Task: estimate the MGGAC result for Cd3Mg3S4Se2 (space group No. 12) (remark: doubtful).
Answer: average electron effective mass 0.31 m_0

Q: What does TM give for C22H12N2O2S (space group No. 2) (under 3 GPa pressure) (remark: doubtful)?
A: The average electron effective mass is 4.11 m_0.